crystal; symmetry; case; functional; distance from the P atom to its nearest neighbour, Se (charge 0) [Å]; displacement of the P atom from the lattice site (charge 0) [Å]; distance from the P atom to its nearest neighbour, Zn (charge -1) [Å]; displacement of the P atom from the lattice site (charge -1) [Å]
MgZn7Se8 (magnesium zinc selenide); F-43m; P_Zn, ordered alloy, 24g site, 4 Se neighbours at a mean 2.46 Å; HSE06; 2.41; 0.75; 2.40; 0.85